| formula | case | theory | remark | result |
|---|---|---|---|---|
| gas-phase reaction TiEtCl3 → TiCl3 + Et | - | a collision-limit estimate on r2SCAN-D4//PBE0-D3(BJ) | not checked against measurements | log10 of an upper bound on the high-pressure rate constant in s⁻¹ (200 °C) -4.2; log10 of an upper bound on the high-pressure rate constant in s⁻¹ (300 °C) -0.1; log10 of an upper bound on the high-pressure rate constant in s⁻¹ (400 °C) 2.7 |
| gaseous 1-isopropylcyclopentadiene (iPrCpH) | C atom (bonded to 3 C), molecule in vacuo | RPBE ΔSCF on r2SCAN+rVV10 geometries | - | core-level C 1s binding energy (from the vacuum level, calibrated to one measured line) 289.74 eV; core-level C 1s binding-energy shift (relative to C bonded to 4 H in gaseous CH4) -1.10 eV |
| InGaZnO₄ in the amorphous state | O atom (bonded to 1 Ga and 2 Zn; to 1 In, 1 Ga and 2 Zn without the defect; 3.02 Å from the defect) at an O vacancy (charge 0; the missing O was bonded to 1 Ga and 2 Zn; nearest metals Ga at 1.5 Å, Zn at 1.5 Å, Zn at 2.2 Å, Ga at 3.2 Å and Ga at 3.6 Å) | r²SCAN | not checked against measurements; a learned potential made the glass; with the core hole its sign may differ | initial-state O 1s binding-energy shift (relative to its element's mean in the defect-free film) 0.04 eV; initial-state O 1s binding-energy shift (relative to the same atom without the defect) -0.03 eV |
| Si substituting for Sc at the Σ11 (113)[1-10] symmetric tilt grain boundary in L12 Al3Sc | GB solute coverage = 0.9 atoms nm⁻² | r2SCAN + Landauer transport | this method missed its lab check on pure metals' clean boundaries; may not be converged | specific resistance added to the clean boundary's -0.3 fΩ m²; specific resistance 1.44 fΩ m²; mean electron reflection probability 45.2 %; Landauer conductance per area 0.3135 ×10¹⁵ S/m² |